DFT results

LaGaN2 in P3121, -3.6% uniaxial strain along [0001] by HSE06 hybrid DFT → mean transverse strain ε_trans 0.912 %
Zr7Rh6 in R-3m by MACE-MPA-0 (machine-learned potential) → bulk modulus K 152 GPa
VSe5 in Cmcm, spins alternating (001) planes by r2SCAN+D3(BJ) → magnetization M 0.00 μB/atom
BaSr2Mg3O6 in No. 5, +4.5% [100]/[010] shear strain by HSE12s → computed smallest valence-to-conduction band gap at the same k-point 5.044 eV, orientationally averaged effective hole mass (harmonic average) 2.833 m₀
CaCu2GeSe4 in No. 82 by PET-OMat-S (machine-learned potential) → C11 60.70 GPa, C12 44.26 GPa, C13 43.20 GPa, C33 65.44 GPa, C44 -3.68 GPa
CsKNb2O6 in Amm2 by HSE06 hybrid DFT → computed smallest valence-to-conduction band gap at the same k-point 4.998 eV
CaSnF6 in No. 225 by OFR2 → E_f -3.02 eV atom⁻¹
Sr2Zn3Al in P-6m2, -1% biaxial strain in the (11-20) plane by r2SCAN meta-GGA → a 4.515 Å, cell parameter along the c axis 8.487 Å, ρ 4.380 g/cm3, average nearest-neighbor distance 2.842 Å, shortest Zn nearest-neighbour distance 2.595 Å, largest Zn–ligand distance in the first coordination shell 2.628 Å
Au5Pd2Zn in No. 139 by MACE-MPA-0 (machine-learned potential) → shear modulus (VRH average) 29.91 GPa, E_VRH 83.50 GPa, C11 162.7 GPa, C12 111.0 GPa, C13 124.9 GPa, C33 155.6 GPa
Mg5Zn in No. 38, +2% (100) biaxial strain by r2SCAN meta-GGA → largest Mg–ligand distance in the first coordination shell 3.350 Å, ε_⊥ (normal to the (100) plane) -0.869 %
ordered Hg0.5Zn0.5S0.5Se0.5 in No. 186 by Stillinger-Weber (force field) (remark: without LO-TO splitting) → maximum zone-center phonon frequency (no LO-TO splitting) 409 cm-1
NbMo3Se7Te in P3m1, -1% biaxial strain in the (0001) plane by HSE06+D3(BJ) → D(E) averaged from about 0.4 eV below to about 0.4 eV above E_F 0.219 states/eV per atom